First-principles data

* L11 NiCu, under biaxial strain of -2% in the (0001) plane: WC ⟨v_F⟩ 3.799 10⁵ m/s, maximum site-projected spin moment 0.000 Bohr magnetons
* EuSiSb2 (P3m1): PBEsol ⟨v_F⟩ 2.707 10⁵ m/s, maximum site-projected spin moment 6.728 Bohr magnetons
* LaScCO (R3m): PBEsol ⟨v_F⟩ 2.367 10⁵ m/s
* HfMoN2 (P-3m1): PBE ⟨v_F⟩ 3.768 10⁵ m/s
* SnAsGe2 (Pmm2), pressure: 8 GPa: PBEsol ⟨v_F⟩ 9.829 10⁵ m/s
* delafossite PtCoO2, [0001] axis strained uniaxially by +2%: PBEsol ⟨v_F⟩ 5.880 10⁵ m/s, strain energy 6.510 meV atom⁻¹, stress along the uniaxial loading direction (positive for tension) 10.64 GPa
* NiW2 (Fm-3m): WC (remark: doubtful) ⟨v_F⟩ 3.649 10⁵ m/s
* simple cubic tin: r2SCAN ⟨v_F⟩ 13.51 10⁵ m/s, Voigt–Reuss–Hill shear modulus 18.26 GPa, Hill Young's modulus E_H 49.20 GPa, stiffness matrix element C11 131.3 GPa, stiffness matrix element C12 14.90 GPa, stiffness matrix element C44 6.14 GPa [expt.: Sn (I41/amd): shear modulus = 18.4 GPa (cast); Sn (β, I41/amd): Young's modulus = 50 GPa]
* hcp Mg (P63/mmc), at 4 GPa: SCAN (remark: doubtful) ⟨v_F⟩ 9.101 10⁵ m/s
* CoAuAg2 (Pmm2): LDA (remark: doubtful) ⟨v_F⟩ 2.434 10⁵ m/s
* ZrN (P63/mmc): AM05 (remark: doubtful) ⟨v_F⟩ 4.778 10⁵ m/s
* InBSb2 (R3m), pressure: 2 GPa: PBEsol ⟨v_F⟩ 7.511 10⁵ m/s
* zinc (R-3m): PBEsol (remark: doubtful) ⟨v_F⟩ 13.39 10⁵ m/s
* CsCl-type tin antimonide: vdW-DF-cx (remark: doubtful) ⟨v_F⟩ 11.96 10⁵ m/s
* Nb2CuAl (Pmmm), under biaxial strain of +1% in the (001) plane: LAK (remark: doubtful) ⟨v_F⟩ 3.688 10⁵ m/s
* beta-MgPd3 (Pm-3m): WC (remark: doubtful) ⟨v_F⟩ 3.268 10⁵ m/s
* SrPb3 (Pm-3m), under biaxial strain of +1% in the (111) plane: SCAN (remark: doubtful) ⟨v_F⟩ 5.442 10⁵ m/s
* ordered Zr0.5Hf0.5Si (Pmmm), at the lattice parameters of ZrTiSi2: RPBE ⟨v_F⟩ 5.131 10⁵ m/s
* AgZn (P4/mmm), input structure: Cmmm, No. 65: rSCAN (remark: doubtful) ⟨v_F⟩ 14.72 10⁵ m/s
* ordered Zr0.5Ti0.5N (P-6m2): LDA (remark: doubtful) ⟨v_F⟩ 4.126 10⁵ m/s
* CaHgSn2 (P4/mmm): LAK (remark: doubtful) ⟨v_F⟩ 6.875 10⁵ m/s
* body-centered cubic gold: WC+SOC ⟨v_F⟩ 13.53 10⁵ m/s
* ordered MnSe0.5Te0.5 (R3m): TPSS (remark: not the ground state) ⟨v_F⟩ 1.617 10⁵ m/s, maximum site-projected spin moment 4.447 Bohr magnetons
* CuAu-I-type MnPd: r2SCAN (remark: not the ground state) ⟨v_F⟩ 8.150 10⁵ m/s, spin polarisation near the Fermi level -14.67 %, maximum site-projected spin moment 4.160 Bohr magnetons [expt.: MnPd (CuAuI type, P4/mmm): ordered moment = 4.4 μB (for Mn, 298 K, neutron diffraction)]